Simulation summary

Solute Ag atoms in niobium(III) nitride (P-6m2) (element-rich limits at μi = μi(pure element) or where a vacancy formation energy reaches zero, other compounds neglected) was studied in PBEsol on r²SCAN geometries (remark: the same calculation in r2SCAN missed its lab check), where its equilibrium activation energy Q for diffusion via Nb vacancies in the Nb-rich limit, measured from its lowest-energy site equals 5.83 eV and its Q (V_Nb mechanism, equilibrium, N-rich, from the most stable site) equals 3.17 eV.

Within r2SCAN, solute Bi atoms in niobium nitride (Nb4N3) (I4/mmm) (element-rich limits at μi = μi(pure element) or where a vacancy formation energy reaches zero, other compounds neglected) (remark: this method missed its lab check; this route is in doubt) is found to have an equilibrium activation energy Q for diffusion via Nb vacancies in the Nb-rich limit, measured from its lowest-energy site of 4.79 eV and a Q (V_Nb mechanism, equilibrium, N-rich, from the most stable site) of 3.17 eV.